{"formula": "ZrO2 (bulk)", "sg": "P21/c", "case": "etch reaction ZrO2(s) + 4 CF3COOH(g) → Zr(CF3COO)4(g) + 2 H2O(g)", "xc": "RPBE//r2SCAN+rVV10", "remark": "only r2SCAN+rVV10 has a lab check's verdict", "ΔE_rxn per atom removed (overall reaction) [eV]": 0.30}
{"formula": "α-AlF3(01-12), six-coordinated site", "case": "reaction Al* + 3 F* + 3 Hhfac(g) → Al vacancy + Al(hfac)3(g) + 3 HF(g) at a top Al atom (originally bonded to 6 F), simulation cell with a 1.92 nm² cross-section parallel to the surface", "xc": "HSE06-D3(BJ)//r2SCAN+rVV10", "remark": "r2SCAN+rVV10 missed its lab check on which materials etch", "ΔE_rxn per atom removed (overall reaction) [eV]": 3.84}